Calculated properties

reaction IrCp(CO)2* → Ir(CO)2* + (Cp)* on Ir(211) precovered with 7.7 CO per nm², in-plane cell area 1.82 nm² / r²SCAN+rVV10//rev-vdW-DF2 (remark: the same calculation in rev-vdW-DF2 missed its lab check on clean surfaces' barriers; the saddle has no imaginary mode on a rigid slab; the clean surface's value is doubtful) / change in apparent activation energy relative to the clean surface, both measured from the gas phase 1.99 eV
HCOOH* dissociation to CHOH* and O* on the Ru(101̄5) surface with 1.8 preadsorbed EtCp ligands per nm², in-plane cell area 1.69 nm² / rev-vdW-DF2 (remark: this method missed its lab check on clean surfaces' barriers; the clean surface was searched harder than the layer; the clean surface's cell may differ in width) / change in apparent activation energy relative to the clean surface, both measured from the gas phase 0.08 eV
the reaction Rh(EtCp)(CO)2* + O* → Rh(cyclo[C(CHCH3)CHCHCHCH])(CO)2* + OH* on Rh(111) precovered with 7.6 O per nm², 1.57 nm² cell / optB88-vdW//rev-vdW-DF2 (remark: the same calculation in rev-vdW-DF2 missed its lab check on clean surfaces' barriers; the layer has a lower arrangement that the search missed; the layer rearranges into a higher form than its reference, and a lower one may exist; the search may have missed a lower arrangement of the layer; the clean surface's cell may differ in width) / change in apparent activation energy relative to the clean surface, both measured from the gas phase 1.49 eV
surface dissociation step H₂(ad) → 2 H(ad) on molybdenum(321) with a pre-existing oxygen coverage of 10.8 atoms per nm², in-plane cell area 1.11 nm² / r²SCAN+rVV10//rev-vdW-DF2 (remark: the same calculation in rev-vdW-DF2 missed its lab check on clean surfaces' barriers; the clean surface's value is doubtful) / change in apparent activation energy relative to the clean surface, both measured from the gas phase 0.16 eV